DFT results

PBE+D3(BJ) run on TaWS4 (space group P-6m2), Nb on the Ta site, on 1 of 4 sublattice sites finished: unit cell dimension a = 3.227 Å, lattice constant c = 12.02 Å, ⟨d⟩ from the doped site to its 6 NNs = 2.453 Å, atomic volume change ΔΩ/Ω0 = -0.138 %
GGA-PBEsol run on Fe (space group Fm-3m) (remark: doubtful) finished: unit cell dimension a = 3.405 Å, density = 9.393 g/cm3, mean nearest-neighbour distance = 2.408 Å, separation of the closest pair of atoms = 2.408 Å; vs measured: a = 3.591 Å (γ, fcc, 295 K); Fe (cubic): density = 7.86 g/cm³ (293 K)
r2SCAN+D3(BJ) run on TiSnSSe3 (space group Pm) finished: average layer spacing d_avg = 6.027 Å
GGA-PBEsol run on ordered PtGe0.5Si0.5 (space group Pmc21), (010) surface, 12.0 Å thin film finished: mean nearest-neighbour distance = 2.413 Å, film thickness t from the outermost nuclear positions = 10.56 Å, separation of the closest pair of atoms = 2.338 Å
BLYP run on bcc Li, (110) surface, 14.6 Å thin film finished: E_surf = 0.33 J/m²
GGA-PBEsol run on PtNi4Al5 (space group P4/mmm), (110) surface, 8.2 Å thin film finished: E_surf = 1.67 J/m²
GGA-PBEsol run on Ta2O5 (space group Pmmn), (010) surface, 19.7 Å film finished: ionization potential (IP) = 5.60 eV
PET-OMAD-S (machine-learned potential) run on ordered Sn0.5Ge0.25Si0.25 (space group P3m1) finished: volume = 27.5 A^3/atom